DFT results

With revPBE, we obtain for MnWSi2 (space group Amm2) a DOS near E_F (about ±0.2 eV) of 0.662 states/eV per atom and a ⟨v_F⟩ of 2.576 10⁵ m/s.

With LDA+U, we obtain for MnO2 (space group Pnnm, orthorhombic) (remark: not the ground state) a net magnetization of 1.00 μ_B/atom.

Calculations on YSc2Ga2N5 (space group R3m) with DFT-PBE yield an orientationally averaged effective hole mass (harmonic average) of 0.638 m₀.

Calculations on InGaS3 (space group R3c, rhombohedral) with SevenNet-0 (machine-learned potential) yield a C11 of 64.70 GPa, a C12 of 74.55 GPa, a C13 of 0.14 GPa, a C33 of 22.50 GPa and a C44 of 0.06 GPa.

Calculations on Tl6NI3 (space group Fm-3m) with LAK (remark: doubtful: it includes the strain energy of another functional's geometry) yield a heat of formation of -0.15 eV atom⁻¹.

Calculations on NaV5Nb4O18 (space group Cm) with DFT (r2SCAN) yield a net magnetization of 0.07 μ_B/atom.

Calculations on a sheet of SnGeSc4Se4Te4 with PET-OMat-S (machine-learned potential) yield a heat of formation of -1.09 eV atom⁻¹.

Calculations on Mg3Zn5O8 (space group Pm, monoclinic) with DFT-PBEsol yield a theoretical E_g of 1.61 eV.